DFT results

## a free-standing (101) film of 8 cation layers cut from polar orthorhombic (Pca21) ZrO2, polar axis c, with 1 × (F⁻ added on the positive face and O replaced by F on the negative face) per 37 Å² cell
HSE06 on r2SCAN+rVV10 geometries results
remark: not checked against measurements; the k-mesh can miss a band edge
ionisation energy of the positively polarised face: 7.54 eV
ionization energy of the negative polar surface: 8.21 eV
EA (positive polar face): 2.25 eV
electron affinity of the negative polar surface: 2.92 eV
calculated band gap Eg (counting any surface states): 5.28 eV

## Au [Fm-3m], Zn_Au defect
PBEsol + defect scattering theory results
remark: spin-orbit coupling would change it
specific residual resistivity (dilute limit): 0.758 μΩ cm per at.%

## OH-terminated α-Al2O3(0001) with 15.3 bridging OH nm⁻², band of the bend of OH bonded to two Al (the 2nd highest in wavenumber of 4 such; 2 modes per cell) at the reacting site before the step O-H* + SiMe3Cl → O-SiMe3* + HCl, 1.4 nm² per periodic cell
r2SCAN+rVV10 results
remark: such values missed their lab check in r2SCAN+rVV10
lowest harmonic frequency in the band: 910 1/cm
position of the band's highest-lying mode in the harmonic approximation: 926 1/cm

## alpha-quartz SiO2 [P3221], Au_Si defect, overall spin moment 1 μB when the defect charge is 0, 0 μB when it is -1
HISS results
total mass-weighted distortion ΔQ (0/-1): 3.23 amu^½ Å
ΔR_max between charge states 0 and -1: 0.31 Å

## SiO2/Si(001) (model 2), Si dangling bond (backed by three Si, a centre of the Pb family) near the interface, 1.2 Å into the Si from interface 2, total charge 0, reaction: Si• + H2 → Si-H + H
r2SCAN+rVV10 + transition-state theory with a kT/h prefactor results
remark: one path at one site in one model; the released atom ends up bonded, not free; the same calculation in HSE06 missed its lab check
log10 kf (kf in s⁻¹, ZPE-corrected) at 125 °C: 8.3
log10 kf (kf in s⁻¹, ZPE-corrected) at 400 °C: 10.4
log10 of the backward rate constant in s⁻¹, including ZPE correction, at 125 °C: 7.5
log10 of the backward rate constant in s⁻¹, including ZPE correction, at 400 °C: 9.9

## CH2CNC/Ir(111) adsorption system
rev-vdW-DF2 results
net QTAIM charge on the adsorbate: -0.64 e
ΔΦ_ads at an area of 1.03 nm² per adsorbate: -0.24 eV
highest harmonic vibrational frequency of the adsorbate: 3055 1/cm

## gas-phase dissociation SiH3(iPr) → SiH3 + iPr
CCSD(T)//ωB97X-D3(BJ) results
remark: not checked against measurements
energy required to break the bond at T = 0 K: 3.44 eV

## Co(acac)3(s), molecular crystal, sp. gr. P21/c, Z(primitive) = 4
rev-vdW-DF2 results
remark: this method missed its lab check on differences between like compounds; probably too high, as the crystal has no thermal expansion or disorder
molar entropy of sublimation at T = 298 K and p = 1 bar: 274 J/(mol K)

## bare Si(001)-2×1 surface, reaction AsH3(g) → AsH2* + H* (dissociative adsorption; AsH2 goes to the Ga atom and H to the Si atom) at the two atoms of one dimer (bare Si and bare Ga), in-plane supercell area 2.36 nm²
r2SCAN+rVV10 results
remark: the adsorbed state is at another site
ZPE correction to the activation barrier, relative to the adsorbed state: -0.13 eV
zero-point vibrational contribution to ΔE_ads in the pre-reaction state: 0.07 eV

## an isolated pair of neutral Ni and Sb atoms, lowest electronic state found, classical scattering by the repulsive part of the potential, by centre-of-mass energy
scalar-relativistic MP2 results
remark: not checked against measurements; far from CCSD(T), as second order isn't enough
momentum-transfer cross section at 100 eV: 4.32 Å²
momentum-transfer cross section at 300 eV: 2.80 Å²

## ion-pair production in the gas phase (e + WClBr3 → WBr3⁺ + Cl⁻ + e)
CCSD(T)//ωB97X-D3(BJ) results
remark: not checked against measurements; a ground state's spin is unsure
Eth (thermochemical, 0 K): 8.26 eV

## a-In-Zn-O (cation ratio In:Zn = 1:2), In atom (with a share of the trapped electrons; neighbours O at 2.16, 2.16, 2.16 and 2.25 Å; nearest metal Zn at 2.87 Å; 1.77 Å from the defect) at an O vacancy (charge 0; the missing O was bonded to 2 In and 2 Zn; nearest metals Zn at 1.7 Å, In at 1.8 Å, In at 2.1 Å, Zn at 2.9 Å and Zn at 3.5 Å)
HSE06 ΔSCF on r2SCAN geometries results
remark: not checked against measurements; a learned potential made the glass; it may ionize in a larger cell
core-electron binding energy shift ΔCEBE of In 3d from the In mean in the defect-free film: -0.64 eV

## Ge(100)-(2×1), with one H on each dimer atom, band of the rock of CH3 bonded to C (mixed with the rock of CH3 bonded to N; the highest in wavenumber of 4 such; 3 modes per cell) at the reacting site after the step Ge-H* + Hf(NEtMe)4 → Ge-Hf(NEtMe)3* + HNEtMe, 1.3 nm² cell
rev-vdW-DF2 results
remark: the product may have lower forms
intensity-weighted band center in the harmonic approximation: 1049 1/cm

## gas-phase dissociative electron attachment e⁻ + AlCl2(NEtMe) → AlCl2⁻ + NEtMe
CCSD(T)//ωB97X-D3(BJ) results
remark: not checked against measurements
Eth (thermochemical, 0 K): 1.71 eV

## the gas-phase dissociative ionization e⁻ + AlH2(OSiMe3) → AlH(OSiMe3) + H⁺ + 2 e⁻
ωB97M-V//ωB97X-D3(BJ) results
remark: not checked against measurements
Eth (thermochemical, 0 K): 17.09 eV

## gas-phase dissociation MoOCl(NEtMe)⁻ → MoO(NEtMe) + Cl⁻
ωB97M-V//ωB97X-D3(BJ) results
remark: not checked against measurements
D(0 K): 2.29 eV

## interstitial O at the asymmetric 35.4° grain boundary (1 -4 1)/(-11 -4 5) (Σ27) in fcc Rh, site ranked 2 of 146 from the most stable by a learned potential, 1.09 solute atoms per nm²
r²SCAN results
remark: not checked against measurements
energy change on moving the solute from its most stable site in bulk Rh to this site (negative if bound): -2.22 eV

## aqueous-phase Si–C scission by F⁻ in the Si(CH2SiH3)F2-CH2SiH3 cluster model of SiC or SiCO, with 3 extra explicit water molecules and 1 M etchant, via an associative route
ωB97M-V/C-PCM//B3LYP-D4 results
remark: this method missed its lab check; the change with temperature is unreliable; B3LYP-D4 and ωB97M-V disagree, so the saddle may be misplaced
log10 of the per-bond transition state theory rate in s⁻¹ at 80 °C in 1 M etchant: -11.3

## O vacancy capturing one H in amorphous In-Ga-O (In:Ga = 1:1), per-site values, averaged
DD-PBE0 + transition-state theory with r2SCAN prefactors results
remark: a learned potential made the glass; not checked against measurements; in r2SCAN it would probably ionise first at some sites
log10 hopping rate [s⁻¹], easiest (lowest-Ea) H hop among metals, charge +1, 100 °C: -8.0
log10 hopping rate [s⁻¹], easiest (lowest-Ea) H hop among metals, charge +1, 250 °C: -1.9
log10 hopping rate [s⁻¹], easiest (lowest-Ea) H hop among metals, charge +1, 400 °C: 0.9

## polar orthorhombic (Pca21) HfO2 with Al on 6.25% of the cation sites and compensating vacancies on 1.56% of the O sites, (111) film at +1% biaxial strain, one quasi-random Hf30Al2O63 cell, uniform polarization reversal with the polar and spacer layers swapping roles
r2SCAN+rVV10 results
cell volume per cation at the saddle point: 34.48 Å3
calculated band gap Eg (at the transition state): 4.27 eV

## single Co adatom on Pd(1 ML, pseudomorphic)/Ru(0001)
RPBE results
remark: not checked against measurements; the added element's arrangement is assumed
hopping barrier along the easiest diffusion direction: 0.065 eV

## Fe–In pair (neutral atoms, isolated), lowest electronic state found, interaction energy divided by the bare nuclear Coulomb repulsion
scalar-relativistic r2SCAN results
remark: not checked against measurements
screening function of the repulsive pair potential at 2.2 Å: -0.000126
screening function of the repulsive pair potential at 2.4 Å: -0.000213

## non-crystalline InGaZnO4, O atom (bonded to 1 In, 1 Ga and 1 Zn; to 2 In, 1 Ga and 1 Zn without the defect; 3.34 Å from the defect) at interstitial H (charge -1; as a hydroxyl; nearest metals In at 2.6 Å, Zn at 2.6 Å, Ga at 2.7 Å, In at 2.7 Å and In at 2.7 Å)
r²SCAN results
remark: not checked against measurements; a learned potential made the glass; metals trap two of the electrons, and in HSE06 such forms are almost never as stable as charge +1; without the cell's charged background, about 0.2 eV higher per unit of positive charge; with the core hole its sign may differ
O 1s binding energy shift without final-state effects, relative to the O average in the defect-free film: -0.14 eV
O 1s binding energy shift without final-state effects, relative to the same atom in the absence of the defect: -0.40 eV

## (Y, Nb)-codoped t-HfO2 (P42/nmc) with dopants on 6.25% and 6.25% of cation sites, respectively, zero stress, one Hf28Y2Nb2O64 special quasirandom structure (SQS)
LDA results
remark: not checked against measurements
minimum pseudocubic lattice parameter: 5.011 Å
second-longest pseudocubic lattice parameter: 5.033 Å
max(apc, bpc, cpc): 5.097 Å

## AlN, As_N defect
HSE06 results
emission FWHM at 300 K for electron capture in charge state +1: 0.60 eV

## nitrogen in-diffusion at the Al-terminated (001) surface of θ-CuAl2, 1.4 N/nm², most stable site at depth ≤ 2.15 Å → most stable site at 2.15–5 Å depth
BEEF-vdW + harmonic transition-state theory on rescaled rev-vdW-DF2 geometries and vibrations results
remark: not checked against measurements
common logarithm of the first-order rate constant (s⁻¹) at 200 °C: 5.0
common logarithm of the first-order rate constant (s⁻¹) at 300 °C: 6.4
common logarithm of the first-order rate constant (s⁻¹) at 400 °C: 7.4

## free-standing (001) slab of monoclinic (P21/c) HfO2 with 6 cation layers, 1 HF adsorbed on each surface per 26 Å² cell
one-shot HSE06 on r2SCAN+rVV10 orbitals and geometries results
remark: not checked against measurements
surface energy per unit area (mean of both faces, relative to the crystal and free HF at 0 K): 0.18 J/m^2
relative energy ΔE taking the bulk m-phase (P21/c) and isolated HF at 0 K as zero: 48.8 meV per cation
integral adsorption energy per HF, starting from the uncovered film (negative for exothermic uptake): -2.367 eV

## IrSi [Pnma], Si vacancy
PBEsol + transition-state theory with r2SCAN vibrations results
remark: the same calculation in r2SCAN missed its lab check on diffusion in compounds; the perfect crystal would probably distort at 0 K; a lower path may exist; the crystal distorts easily, so it may depend on the cell; an unusually small prefactor, for which the harmonic approximation is untested
log₁₀ of the defect's own diffusivity parallel to c (cm²/s, not multiplied by defect concentration) at 300 °C: -16.7

## gaseous TiCl3(OMe), name: trichloro(methoxo)titanium
ωB97X-D3(BJ) results
distance from the titanium centre to a ligand chlorine atom: 2.185 Å
R_Ti–O: 1.714 Å
angle subtended at Ti by two Cl atoms: 110 °
smallest angle subtended at titanium by its chlorine and oxygen neighbours: 108 °
widest angle at titanium between Ti–Cl and Ti–O bonds: 109 °

## gaseous Al2(C7H10F6NO2)2(Me)4 in the saturated vapor over solid Al2(C7H10F6NO2)2(Me)4 (C7H10F6NO2 has SMILES COCCNCC([O-])(C(F)(F)F)C(F)(F)F), molecular crystal, space group P21/c, 2 formula units per primitive cell, hypothetical packing copied from the In analogue
r2SCAN-D4//rev-vdW-DF2 results
remark: the same calculation in rev-vdW-DF2 missed its lab check on differences between like compounds; melting and decomposition are ignored; this method overstates metal-organics' vapor pressures, on average over tenfold
equilibrium mole fraction at the temperature corresponding to a vapor pressure of 1 mmHg: 9.8e-08

## diamond cubic Si [Fd-3m], Al on Si's site next to B on Si's site, in its lowest form at each charge
HSE06 results
ε(-/0) − Ev: 0.09 eV
rate of change with pressure of ET − EV for the (0/-1) level: -9 meV/GPa
pressure dependence of the (0/-1) level depth below EC, d(EC − ET)/dP: -9 meV/GPa

## the reaction CH3OH* → CH2OH* + H* on Al-terminated γ-TiAl(110)
harmonic transition-state theory on r2SCAN+rVV10//rev-vdW-DF2 results
remark: the same calculation in rev-vdW-DF2 missed its lab check on barriers; the slab's lower magnetic state isn't used
base-10 logarithm of the forward reaction rate constant in s⁻¹ at 200 °C: -4.5
base-10 logarithm of the forward reaction rate constant in s⁻¹ at 300 °C: -1.7
base-10 logarithm of the forward reaction rate constant in s⁻¹ at 400 °C: 0.3
log10(k_rev/s⁻¹) at 300 °C, per site at unit coverages: -1.3
log10 of the reactive sticking coefficient at 300 °C: -11.0